TiWCP (space group R3m), (11-20) surface, 9.4 Å film by DFT (r2SCAN) → D(E) averaged from about 0.2 eV below to about 0.2 eV above E_F 0.465 states/eV per atom
Y2Ni2BiSb (space group R3m) by PET-OMat-S (machine-learned potential) → minimum optical phonon frequency ω_min at the Γ point (imaginary modes negative) 94.72 cm^-1